* orthorhombic TiO<sub>2</sub> (space group Pnma): GFN1-xTB (tight binding) (remark: doubtful: it relaxed to a cell whose proportions differ from the given one's by over 8%) E − E<sub>anatase</sub> 56.20 meV/atom
* monoclinic SiO<sub>2</sub> (space group C2/m): DFT (PBE) (remark: doubtful: it includes the strain energy of another functional's geometry) E − E<sub>anatase</sub> 35.67 meV/atom
* monoclinic HfO<sub>2</sub> (space group C2/m): DFT (PBEsol) E − E<sub>anatase</sub> 51.84 meV/atom